Simulation summary

BaCu2In in P63/mmc was studied in MACE-MPA-0 (machine-learned potential), where its G_VRH equals 18.21 GPa, its E_Hill equals 47.08 GPa, its C11 equals 84.87 GPa, its C12 equals 47.87 GPa, its C13 equals 14.01 GPa and its C33 equals 47.80 GPa.